## adsorbed O3 on β-Si3N4(0001) with surface Si–H and NH densities of 6.0 and 6.0 nm⁻², molecularly adsorbed at 0.67 per nm²
r2SCAN+rVV10 results
remark: the gap nearly closes, so it's sensitive to the cell and method; at best metastable, as a reacted form is lower in r2SCAN+rVV10
Bader charge on the adsorbate (net, positive for electron loss): -0.33 e
VL shift upon adsorption: 0.48 eV
magnitude of the net Hirshfeld spin moment on the adsorbate: 0.33 μB

## yttrium and vanadium co-doped tetragonal-phase Hf0.5Zr0.5O2 (P42/nmc), at 9.38% and 9.38% of cation sites, respectively, 0 GPa, Hf13Zr13Y3V3O64 quasirandom supercell, single configuration
r2SCAN+rVV10 results
remark: not checked against measurements
average high-frequency dielectric constant ε_∞: 5.02

## Si (No. 227), ordered alloy with Te substituting for 1 of 16 Si atoms, electrically neutral R3m cell of Si15Te, shear loading along [11-2] on (111), fully relaxed apart from the imposed shear
GGA-PBEsol results
remark: not checked against measurements; another distortion may set in much earlier; the structure may change to another form before the highest stress; the cell distorts with no load, and only one orientation of that was followed; a metastable form, as the cell has a lower one with no load; earlier instabilities weren't tested
critical engineering shear strain at the stress peak: 37.4 %
change in ideal shear strength relative to the pure host: -26.4 %

## zinc blende AlP, Pd_Al
DD-RSH-CAM results
shortest Pd–P separation, defect charge +1: 2.33 Å
off-centre displacement of the Pd atom at charge +1: 0.24 Å
shortest Pd–P separation, defect charge -1: 2.36 Å
off-centre displacement of the Pd atom at charge -1: 0.17 Å
shortest Pd–P separation, defect charge -2: 2.36 Å
off-centre displacement of the Pd atom at charge -2: 0.06 Å